Rb2Pb(CO3)2 (space group R-3m) was studied in r²SCAN, where its density equals 4.67 g/cm³, its energy above competing phases equals 8 meV/atom and its cohesive energy equals 5.02 eV/atom.

Within r²SCAN, monoclinic RbLi₃O₂ (space group C2/m, #12) is found to have a volume of 11.9 Å³ per atom.

cubic Th₃Ni₃Sb₄ (space group I4̄3d, #220) was studied in r2SCAN+rVV10, where its shear modulus equals 72 GPa and its Young's modulus equals 179 GPa.

triclinic K₂MnMo₂O₈ (space group P1, #1) was studied in r2SCAN+U, where its volume equals 17.1 Å³ per atom.

Within r2SCAN+D4, (SF3)(SOF2)(SO3F) (space group P1) is found to have a strongest Raman line above 50 cm⁻¹ of 870 cm⁻¹, a scattering efficiency of the strongest Raman line above 50 cm⁻¹ of 42.8 10⁻⁹ per cm and steradian, a scattering efficiency of all the Raman lines above 50 cm⁻¹, longitudinal ones aside of 454.9 10⁻⁹ per cm and steradian, a share of the strongest Raman line in the area of all above 50 cm⁻¹, longitudinal ones aside of 9 % and a highest vibration at Γ, without the longitudinal shift of 1368 cm⁻¹.

trigonal AgCoP₂Se₆ (space group P3̄1c, #163) (start: r²SCAN) was studied in G₀W₀@r2SCAN, where its least direct gap by G0W0 from r2SCAN equals 1.08 eV and its excess of the least direct gap over the band gap by G0W0 from r2SCAN equals 0.02 eV.

Cs3Zr2Cl9 (space group R-3) was studied in r2SCAN+rVV10, where its computed least direct gap equals 0.26 eV.

trigonal TlFe₃TiO₇ (space group P312, #149) was studied in r2SCAN+U, where its density equals 5.45 g/cm³.

Within r²SCAN, tetragonal Tl₂TaF₇ (space group P4̄m2, #115) is found to have a density of 6.61 g/cm³, an energy above competing phases of 7 meV/atom and a cohesive energy of 4.79 eV/atom.

trigonal Ag₂CoCrO₄ (space group P3̄m1, #164) was studied in r2SCAN+U, where its density equals 7.11 g/cm³ and its energy above competing phases equals 9 meV/atom.

Within r2SCAN+rVV10, Ta3Ni4Ga5 (space group P-43m) is found to have a density of 10.16 g/cm³, an energy above competing phases of 133 meV/atom, a cohesive energy of 5.26 eV/atom and a states at Fermi level of 0.48 per eV per atom.

LiAlTiO4 (space group Pmc21) was studied in r2SCAN+rVV10, where its magnetic moment equals 0.00 μB per atom.